Simulation summary

SrO2 (space group Cmcm), Lu substituting for Sr, 1 in 12
functional: PBE0
theoretical HOMO-LUMO energy gap ΔE$_{HL}$: 3.715 eV
M$_{tot}$ per cell: 1 μB
maximum spin magnetic moment on a single atom: 0.498 μB

As$_2$Ga$_3$InSb$_2$ (space group Cmm2), neutral As-on-Sb antisite, 32-atom simulation cell
functional: r2SCAN
theoretical HOMO-LUMO energy gap ΔE$_{HL}$: 0.051 eV

TiS3 (space group P21/m), I substituting for S (site 1 of 3), 16.7% I
functional: r²SCAN+D3(BJ)
theoretical HOMO-LUMO energy gap ΔE$_{HL}$: 0.000 eV

CsKCdSn (space group Amm2), neutral K vacancy, 32-atom cell
functional: LDA
remark: doubtful: the moment doesn't fit the electron count, so bands are partly filled on this k-mesh
theoretical HOMO-LUMO energy gap ΔE$_{HL}$: 0.000 eV

Mo$_2$STe$_7$W$_2$ (space group P3m1)
functional: SOGGA
theoretical HOMO-LUMO energy gap ΔE$_{HL}$: 0.106 eV

CoAl2S4 (space group I41/amd), Ge substituting for Al, 1 in 8
functional: LDA
remark: not the ground state
theoretical HOMO-LUMO energy gap ΔE$_{HL}$: 0.000 eV

BaCoP2O7 (space group P-1), Ge substituting for P (site 1 of 2), 1 in 12
functional: HSE06
theoretical HOMO-LUMO energy gap ΔE$_{HL}$: 0.780 eV
M$_{tot}$ per cell: 19 μB
maximum spin magnetic moment on a single atom: 3.108 μB

AlCuRu (space group F-43m), Mo-on-Ru substitution, Mo doping level: 25%
functional: r²SCAN+SOC
theoretical HOMO-LUMO energy gap ΔE$_{HL}$: 0.000 eV

AsGa$_5$P$_2$Sb$_2$ (space group C2)
functional: PBEsol
theoretical HOMO-LUMO energy gap ΔE$_{HL}$: 0.179 eV

MoSTe (space group P-6m2)
functional: sX-LDA
theoretical HOMO-LUMO energy gap ΔE$_{HL}$: 0.000 eV

Hf2TiPd4As4 (space group Pm), Te substituting for As (next to 2 Hf, 4 Pd and 1 Ti), 1 in 16
functional: SCAN+rVV10
theoretical HOMO-LUMO energy gap ΔE$_{HL}$: 0.000 eV

AsGa$_2$In$_5$Sb$_6$ (space group P1)
functional: SG4
theoretical HOMO-LUMO energy gap ΔE$_{HL}$: 0.000 eV

Hf$_2$Se$_8$TiZr (space group P1), Sb-on-Se substitution (site 4 of 8), on 1 of 16 sublattice sites
functional: HSE06+D3(BJ)
theoretical HOMO-LUMO energy gap ΔE$_{HL}$: 0.000 eV

half-Heusler GePtTi (space group F-43m), Te-on-Ge substitution, Te doping level: 25%
functional: DD-r²SCANH
theoretical HOMO-LUMO energy gap ΔE$_{HL}$: 0.000 eV
M$_{tot}$ per cell: 2 μB
maximum spin magnetic moment on a single atom: 0.587 μB

413 MAX phase AlN$_3$Ti$_4$, Fe-on-Ti substitution (6-fold site), Fe doping level: 4.17%
functional: PBEsol
remark: doubtful: the moment doesn't fit the electron count, so bands are partly filled on this k-mesh
theoretical HOMO-LUMO energy gap ΔE$_{HL}$: 0.000 eV

Hf$_4$S$_2$Se$_5$Te (space group Pm), neutral Se monovacancy (site 2 of 5), 48-atom simulation cell
functional: HSE06+D3(BJ)
theoretical HOMO-LUMO energy gap ΔE$_{HL}$: 0.000 eV